Crystal	System	Theory	Remark	Resonant phonon-scattering frequency [THz]
zinc-blende SiC	lithium at the carbon position, charge +3, Li relaxed off the site, like an interstitial beside a vacancy	PBEsol (partly with r2SCAN force constants) + T-matrix	not checked against measurements; the defect's scattering is probably a little low; a weak resonance can come from the cell's size; from a small supercell, whose images affect the defect strongly	5.2
diamond (C)	substitutional indium atom, charge +1, 2 unpaired electrons	HSE06 (partly with r2SCAN force constants) + T-matrix	not checked against measurements; leaves out scattering by the defect's spin or reorientation; rough, as its spin state depends on the k-points	5.3